DFT results

At the B3LYP-D3(BJ) level, SiH₃OH H-bonded to the nitrogen end of N≡C(CH₃) shows a donor bond length change (complex − monomer) of 1.11 pm.